With optB88-vdW, we obtain for SiHCl3 on unpassivated C54-TiSi2(001) (undissociated, 0.64 molecules/nm²) (remark: the thin slab distorts; the surface is metastable, as it has a lower form; at best metastable, as a reacted form is lower in r2SCAN+rVV10) a shortest bond from adsorbate Cl to surface Ti of 2.74 Å.

Calculations on the clean (0001) surface of titanium with adsorbed chlorotrimethylsilane (undissociated, 0.84 molecules/nm²) with vdW-DF2 (remark: at best metastable, as a reacted form is lower in r2SCAN+rVV10) yield a shortest bond from adsorbate Cl to surface Ti of 2.77 Å.